Q: What does hybrid DFT (HSE06) give for manganese-site chromium (Cr_Mn) in MnFrF3 in Pm-3m (1 in 6)?
A: The ⟨d⟩ from the doped site to its 6 NNs is 2.294 Å and the volumetric strain based on volume per atom is 5.283 %.